DFT results

ωB97M-V/C-PCM//B3LYP-D4 run on aqueous cleavage of the Si-As bond of Si(OH)3-AsH2 (a cluster model of arsenic-doped silicon) by F⁻, 3 extra explicit H2O, [etchant] = 1 M, associative pathway (remark: this method missed its lab check) finished: effective activation Gibbs energy at 25 °C (maximum rise above the lowest preceding minimum, reactants included) = 34.7 kJ/mol, log10(k_Eyring/s⁻¹) per bond at 25 °C with 1 mol/L etchant = 6.7
r²SCAN run on zinc blende Al0.83Sc0.17N with Lu on 8.33% of the cation sites, stress-free, one quasi-random Al36Sc8Lu4N48 cell (remark: not checked against measurements) finished: lattice parameter a = 4.515 Å
transition-state theory on HSE06-D3(BJ)//r²SCAN+rVV10 run on otherwise clean Si(001)-2×1, with one C atom in the nearest like top site that isn't bonded to the site, reaction SiH2Cl* → SiH2* + Cl* (decomposition of an adsorbed fragment; the group's Cl moves to a surface Si atom that is three or more bonds from its site, and its Si atom bonds to a surface Si atom that is two bonds from its site) at the two atoms of one dimer (Si-SiH2Cl and Si-Cl), 2.36 nm² cell (remark: r2SCAN+rVV10 missed its lab check on barriers; a state with two lone dangling bonds may have a lower, spin-polarized form) finished: base-10 logarithm of the barrier-crossing rate constant in s⁻¹ at 400 °C = 7.4, base-10 logarithm of the barrier-crossing rate constant in s⁻¹ at 600 °C = 8.4, base-10 logarithm of the barrier-crossing rate constant in s⁻¹ at 800 °C = 9.1, base-10 logarithm of the barrier-crossing rate constant in s⁻¹ at 1000 °C = 9.5
HSE06-D3(BJ)//r²SCAN+rVV10 run on OH-terminated a-MoO3 (4.1 OH/nm²) as a model for molybdenum native oxide, reaction Mo(cht)(CO)3 → Mo(cht)(CO)2* + CO (Mo(cht)(CO)3 = tricarbonyl(cycloheptatriene)molybdenum), 1.46 nm² periodic slab model (remark: not checked against measurements; one patch of a glass that a learned potential made) finished: overall reaction energy, separated reactants to separated products = -0.56 eV
HSE06 on r²SCAN geometries run on amorphous Ga-Zn oxide (Ga:Zn = 1:1), O atom (bonded to 2 Ga and 1 Zn; 2.84 Å from the defect) at an O vacancy (charge 0; the missing O was bonded to 3 Ga; nearest metals Ga at 1.5 Å, Ga at 1.7 Å, Ga at 2.7 Å, Zn at 3.1 Å and Zn at 3.2 Å) (remark: such values missed their lab check; a learned potential made the glass) finished: ¹⁷O C_Q = 5.87 MHz
CCSD(T)//ωB97X-D3(BJ) run on the gas-phase dissociation SnHMe → SnH + CH3 (remark: not checked against measurements) finished: D_0 = 2.30 eV
transition-state theory on PBE0-D3(BJ)//ωB97M-V run on gas-phase reaction BiBr3 + H2O → BiBr2(OH) + HBr (remark: not checked against measurements; the saddle lies below the separated products; the barrier from the reactants' complex may be much higher) finished: base-10 logarithm of the per-molecule reaction rate in s⁻¹ at 200 °C and p(co-reactant) = 100 Pa = -3.1, base-10 logarithm of the per-molecule reaction rate in s⁻¹ at 300 °C and p(co-reactant) = 100 Pa = -2.0, base-10 logarithm of the per-molecule reaction rate in s⁻¹ at 400 °C and p(co-reactant) = 100 Pa = -1.2
rev-vdW-DF2 run on subsurface interstitial B under the Ru/Si-terminated CsCl-type RuSi(110) surface, 1.4 B atoms/nm², most stable site up to 2.15 Å deep (remark: a host atom moved far off its site) finished: lowest of the three B normal-mode frequencies in a rigid host = 210 cm⁻¹, B vibrational frequency (second highest of three modes, frozen lattice) = 445 cm⁻¹, B vib. freq. (fixed host, max. of 3 modes) = 684 cm⁻¹
PBE0-D3(BJ)//ωB97X-D3(BJ) run on gas-phase ion-pair formation e⁻ + Sb(OMe)3 → Sb(OMe)2⁺ + OCH3⁻ + e⁻ (remark: not checked against measurements) finished: Eth (thermochemical, 0 K) = 8.68 eV
r²SCAN+rVV10 run on lone Cd adatom on a suspended h-BN sheet, one layer thick, with a tetravacancy of one N and its three neighbours, its 6 edge atoms each saturated with one H (remark: this method missed its lab check) finished: Eb at the lowest-energy site, relative to the free atom (positive = bound) = 0.23 eV, energy at the top of the pass-through barrier, relative to the atom far from the sheet = 1.95 eV, ΔE at the most stable site vs. bulk Cd = 1.10 eV, energy of the penetration transition state referenced to bulk Cd = 3.27 eV, most favorable site energy, adatom on the perfect sheet as reference = -0.06 eV, energy difference between the penetration transition state and an adatom on the pristine sheet, positive if the transition state is higher = 2.12 eV
r²SCAN run on Al_Ru at the Σ5 (210)[001] STGB of CsCl-type RuAl, substituting on the most compressed Ru site, one antisite atom per 1.19 nm² (remark: not checked against measurements) finished: ΔE_seg from a substitutional site in bulk RuAl (negative = attractive) = 0.45 eV
scalar-relativistic r²SCAN run on an isolated pair of neutral N and I atoms, lowest electronic state found, relative to the separate atoms (remark: not checked against measurements) finished: interatomic potential at 0.5 Å = 779.5 eV, interatomic potential at 0.6 Å = 443.9 eV, interatomic potential at 0.7 Å = 266.7 eV, interatomic potential at 0.8 Å = 169.0 eV, interatomic potential at 0.9 Å = 110.0 eV, interatomic potential at 1 Å = 69.43 eV